- freestanding ZrO<sub>2</sub> membrane with (001) faces and 6 cation layers, derived from the polar oIII polymorph (Pca2_1), c polar, 53 Å² 1×2 cell, 2 × (OH⁻ on the P+ surface, H⁺ on the P− surface), 1 Mg replacing Zr in the outermost cation layer at P+, 1 oxygen vacancy per cell: LDA on r2SCAN+rVV10 geometries (remark: the same calculation in r2SCAN+rVV10 missed its lab check; the doped film is only metastable; includes a lasting rearrangement of the host; the doped film is only metastable with the dopants in the middle; includes a rearrangement of a face with the dopants in the middle) segregation energy relative to the film centre, negative if favourable -0.162 eV per Mg
- freestanding Hf<sub>0.5</sub>Zr<sub>0.5</sub>O<sub>2</sub> membrane with (001) faces and 6 cation layers, derived from the polar oIII polymorph (Pca2_1), P ∥ c, Hf/Zr layer-ordered, 1×2 supercell, passivated by 2 OH⁻ on the +P face and 2 H⁺ on the −P face, 1 Mg_Hf + 1 V_O per 53 Å², dopants in the top cation layer of the +P face: r2SCAN on r2SCAN+rVV10 geometries (remark: the same calculation in r2SCAN+rVV10 missed its lab check; the doped film is only metastable with the dopants in the middle; includes a rearrangement of a face with the dopants in the middle) segregation energy relative to the film centre, negative if favourable -0.602 eV per Mg